{"formula": "β-yttrium pyrosilicate", "sg": "No. 12", "case": "Mo substitutional on Si (Mo_Si), 1 of 6 replaced", "xc": "OFR2", "computed gap between filled and empty levels [eV]": 1.498}
{"formula": "Hg3Se2Te", "sg": "No. 9", "xc": "PBEsol+D3(BJ)", "computed gap between filled and empty levels [eV]": 0.023}
{"formula": "Ga4NAs3", "sg": "No. 6", "xc": "BEEF-vdW", "computed gap between filled and empty levels [eV]": 0.000}
{"formula": "ilmenite-type zinc metastannate", "sg": "No. 148", "case": "Co substitutional on Sn (Co_Sn), 1 of 8 replaced", "xc": "HSE06 hybrid DFT", "computed gap between filled and empty levels [eV]": 2.129, "net spin moment of the cell [μB]": 5, "largest spin moment on one atom [μB]": 3.301}
{"formula": "Ba2LaRuO6 (barium lanthanum ruthenium oxide)", "sg": "No. 148", "xc": "vdW-DF-cx", "remark": "not the ground state", "computed gap between filled and empty levels [eV]": 0.137}
{"formula": "shandite (Pb2Ni3S2)", "xc": "DFT (PBEsol)", "computed gap between filled and empty levels [eV]": 0.000}
{"formula": "SnCdCu2SeTe3", "sg": "No. 8", "case": "Pb substitutional on Cu (Pb_Cu), 1 of 8 replaced", "xc": "HSE06 hybrid DFT", "computed gap between filled and empty levels [eV]": 0.000}
{"formula": "Ga4In2PAs5", "sg": "No. 156", "case": "neutral As on the Ga site (As_Ga) (site 3 of 4), calculated in a cell of 36 atoms", "xc": "r2SCAN meta-GGA", "computed gap between filled and empty levels [eV]": 0.107}